First-principles data

Formula, Case, Method, Remark, Pseudocubic short-axis length [Å], b_pc (a_pc ≤ b_pc ≤ c_pc) [Å], Longest cell edge in the pseudocubic setting [Å]
"Pca2₁ Hf₀.₅Zr₀.₅O₂ with 6.25% Sc on cation sites, compensated by vacancies on 1.56% of O sites", "coherent with the (001) plane of the polar phase at -1% biaxial strain, in its own most stable orientation, one SQS supercell (Hf₁₅Zr₁₅Sc₂O₆₃)", r²SCAN, not checked against measurements, 5.000, 5.120, 5.204
"HfO₂:La,Mo (12.5 and 6.25 cat%, respectively) in the monoclinic P21/c phase", "cell and ions relaxed to zero stress, single Hf₂₆La₄Mo₂O₆₄ SQS cell", r²SCAN, not checked against measurements; the monoclinic phase is strongly distorted, 5.146, 5.209, 5.497
"HfO₂:Gd,Ta (6.25 and 6.25 cat%, respectively) in the monoclinic P21/c phase", "cell and ions relaxed to zero stress, single Hf₂₈Gd₂Ta₂O₆₄ SQS cell", HSE06, not checked against measurements, 5.143, 5.188, 5.318
tetragonal (P42/nmc) ZrO2 with Lu on 18.8% of the cation sites and compensating vacancies on 4.69% of the O sites, "stress-free, one quasi-random Zr26Lu6O61 cell", LDA, not checked against measurements; nearer to cubic than to tetragonal, 5.057, 5.067, 5.068
antipolar Pbca polymorph of Hf₀.₅Zr₀.₅O₂ containing 6.25% gallium in its cation sublattice and 3.12% fluorine in its anion sublattice, "cell and ions relaxed to zero stress, single Hf₁₅Zr₁₅Ga₂O₆₂F₂ SQS cell", r²SCAN, not checked against measurements, 5.012, 5.078, 5.237
tetragonal (P42/nmc) HfO2 with Al on 6.25% of the cation sites and Nb on 6.25% of the cation sites, "clamped to the polar phase's (001) plane at +2% biaxial strain, in its own lowest orientation, one quasi-random Hf28Al2Nb2O64 cell", r²SCAN, "not checked against measurements; the tetragonal cell is distorted, and is tetragonal only on average", 5.028, 5.091, 5.362
antipolar orthorhombic (Pbca) HfO2 with Ca on 3.12% of the cation sites and compensating vacancies on 1.56% of the O sites, "clamped to the polar phase's (001) plane at -2% biaxial strain, in its own lowest orientation, one quasi-random Hf31CaO63 cell", r²SCAN, not checked against measurements, 4.933, 5.146, 5.249
P42/nmc tetragonal ZrO₂ containing 3.12% strontium and 6.25% tantalum on the metal sites, "cell and ions relaxed to zero stress, single Zr₂₉Ta₂SrO₆₄ SQS cell", HSE06, "not checked against measurements; the tetragonal cell is distorted, and is tetragonal only on average", 5.090, 5.096, 5.221